First-principles data

Al2VO5 (aluminum vanadium oxide) [Cmcm], (001) face, 9.6 Å film; DFT (PBEsol); surface energy 0.95 J/m2